Simulation summary

| crystal | symmetry | method | ΔHf [eV atom⁻¹] |
|---|---|---|---|
| tetragonal Ag4 Cu1 La5 | P4/mmm, No. 123 | PET-MAD-S 1.6 (machine-learned potential) | -0.23 |
| triclinic K3 Pd4 Rb5 S4 Se4 | P1, No. 1 | MACE-MPA-0+D3(BJ) (machine-learned potential) | -0.95 |